{"formula": "bare GaAs(110)", "case": "reaction In(CH3)3(g) → In(CH3)2* + CH3* (dissociative adsorption; In(CH3)2 goes to the As atom and CH3 to the Ga atom) at two bonded surface atoms (bare Ga and bare As), 1.35 nm² simulation cell", "xc": "r2SCAN+rVV10", "d(In-As) of the new bond, product [Å]": 2.64, "d(C-Ga) of the new bond, product [Å]": 1.97}